Simulation summary

formula  space group  theory  mean atomic volume [Å³/atom]
YAl2N3  Imm2  GGA-PBEsol  12.5